Calculated properties

DFT (PBEsol) predicts that the (1 0 0) facet of silicon(IV) oxide (SiO2) in I4_1/amd, no. 141 (5.3 Å film) has an electron affinity χ of 2.97 eV. Experiment gives SiO2 (amorphous) an electron affinity of 0.9 eV (298 K).
DFT (PBEsol) predicts that the (0 1 0) facet of Hf1 O4 Sn1 in P2_1/m, no. 11 (6.9 Å film) has an electron affinity χ of 4.12 eV.
DFT (PBEsol) gives the (1 1 0) facet of rock-salt thallium monobromide (9.3 Å film) an electron affinity χ of 2.76 eV.
PW91 gives a S_O center in a sheet of Cl1 H3 O1 (1 in 4) (remark: doubtful) an electron affinity χ of 2.14 eV.
r2SCAN meta-GGA predicts that the (11-20) facet of As1 In3 P2 in P3m1, no. 156 (8.3 Å film) has an electron affinity χ of 3.81 eV.
HSE06 hybrid DFT gives the (11-20) facet of ordered Sc0.5Al0.5N in P3m1, no. 156 (10.0 Å film) an electron affinity χ of 1.75 eV.
LAK predicts that the (11-20) surface of RbAsF6 in R-3 (3.8 Å film) has an electron affinity χ of 2.81 eV.
revPBE+D3(BJ) predicts that a film with its surfaces parallel to the (111) planes of strontium difluoride (SrF2) (about 10 Å thick, with H for the outermost F) has an electron affinity χ of 0.75 eV.
BLYP+D3(BJ) gives the (110) surface of LaSO in Cmce (8.0 Å film) an electron affinity χ of 1.24 eV.
PBE+D3 predicts that a nanosheet of brucite MgH2O2 in P-3m1, no. 164 (5 layers) has an electron affinity χ of 0.32 eV.
revTPSS gives the (100) surface of AlTaO4 in C2/m (11.6 Å film) an electron affinity χ of 3.59 eV.
DFT-LDA gives the (11-20) facet of As1 Bi1 Ga2 in R3m, no. 160 (10.5 Å film) an electron affinity χ of 4.29 eV.
DFT (PBEsol) predicts that the (11-20) facet of Al1 In1 Se3 in R3c, no. 161 (10.0 Å film) has an electron affinity χ of 4.94 eV.
r2SCAN meta-GGA gives the (100) surface of ZrO2 in Pca21 (10.5 Å film) an electron affinity χ of 3.60 eV. As measured, ZrO2 (phase not stated) has an electron affinity of 2.4 eV.
HSE06@PBE predicts that the (100) surface of Mg3H2Cl4 in I4/mmm (10.9 Å film) has an electron affinity χ of 2.92 eV.
HSE06 hybrid DFT gives the (10-10) facet of ordered Sc0.5Ga0.5N in R-3m, no. 166 (5.4 Å film) an electron affinity χ of 2.15 eV.
DFT (PBE) predicts that the (0 0 1) facet of tetragonal scheelite KO4I (9.7 Å film) has an electron affinity χ of 5.34 eV.
r2SCAN+rVV10 gives a sheet of ZrNCl in R-3m (1 layer) an electron affinity χ of 4.74 eV.
vdW-DF-cx gives the (11-20) facet of ordered AlP0.25As0.5Sb0.25 in P3m1, no. 156 (10.2 Å film) an electron affinity χ of 3.76 eV.
revPBE predicts that a nanosheet of ordered W0.5Mo0.5SO has an electron affinity χ of 4.26 eV.
r2SCAN+D3(BJ) predicts that a nanosheet of gallium monosulfide (GaS) in R-3m, no. 166 (2 layers) has an electron affinity χ of 3.72 eV.
r2SCAN+D3(BJ)-ATM gives the (11-20) facet of ordered Ga0.6Al0.4P0.8As0.2 in R3m, no. 160 (3.9 Å film) an electron affinity χ of 3.67 eV.
HSE06 hybrid DFT gives the (11-20) facet of ordered CuAl0.5Ga0.5O2 in P-3m1, no. 164 (7.4 Å film) an electron affinity χ of 3.35 eV.
r2SCAN+D4 gives the (0 0 1) facet of rock-salt ytterbium(II) telluride (12.5 Å film) (remark: 4f levels left out) an electron affinity χ of 3.04 eV.